Simulation summary

HISS+SOC run on monoclinic HfMoN6Zr4 (space group Pm), ε = +2.4% along [001], all other strain components zero finished: density of electronic states g(E) within roughly 0.4 eV on either side of the Fermi level = 0.256 states/eV per atom
r2SCAN+SOC run on LaMnPtGe2 (space group I-4m2), -2% biaxial strain in the (001) plane finished: density of electronic states g(E) within roughly 0.4 eV on either side of the Fermi level = 0.409 states/eV per atom, largest local magnetic moment (spin contribution) = 3.813 Bohr magnetons, magnitude of the largest atomic orbital magnetic moment = 0.024 Bohr magnetons